Calculated properties

Ba3La4O9 (R3) by PBE0 -> static permittivity 29.6